DFT results

DFT (PBEsol) run on monoclinic Zn3HgSe2STe (Pm, no. 6) finished: Voigt–Reuss–Hill shear modulus = 22.75 GPa, Hill Young's modulus EH = 60.33 GPa, highest Γ-point phonon frequency of the simulation cell = 263.9 cm^-1, alloy formation enthalpy from the Pm parent compounds Hg4Se2STe and Zn4Se2STe = 21.55 meV per atom, Poisson's ratio (Voigt–Reuss–Hill average) = 0.326, aggregate compressional wave velocity VP = 3.804 km/s
SevenNet-0 (machine-learned potential) run on NaBaAgGeSe4 (I-4) finished: Voigt–Reuss–Hill shear modulus = 8.85 GPa, Hill Young's modulus EH = 24.08 GPa, C11 = 48.22 GPa, C12 = 27.00 GPa, C13 = 20.20 GPa, C33 = 34.50 GPa
PET-OMat-S (machine-learned potential) run on SrC6 (R-3m) finished: Voigt–Reuss–Hill shear modulus = 125.3 GPa, Hill Young's modulus EH = 299.2 GPa, C11 = 604.1 GPa, C12 = 122.1 GPa, C13 = 24.74 GPa, C33 = 184.3 GPa
PET-OMat-S (machine-learned potential) run on HfTiMoPd (P4mm) finished: Voigt–Reuss–Hill shear modulus = 49.63 GPa, Hill Young's modulus EH = 134.4 GPa, C11 = 224.9 GPa, C12 = 136.1 GPa, C13 = 104.8 GPa, C33 = 240.8 GPa